{"compound": "CuAg6(11-20)", "space_group": "R-3m, rhombohedral", "system": "5.7 Å film", "method": "GGA-PBEsol", "computed energy band gap [eV]": 0.00}
{"compound": "Li4Hf3TiRh4Pb4", "space_group": "P-43m", "method": "EV93", "remark": "doubtful", "hole effective mass (harmonic mean over directions) [mₑ]": 0.656}
{"compound": "Mg2C3", "space_group": "C2/m", "system": "(100) surface, 4.7 Å film", "method": "r²SCAN", "surface energy [J/m2]": 1.43}
{"compound": "Sn3Zn5Sr2", "space_group": "P4mm, tetragonal", "method": "LDA", "density of states within about 0.4 eV of the Fermi energy [states/eV per atom]": 0.291}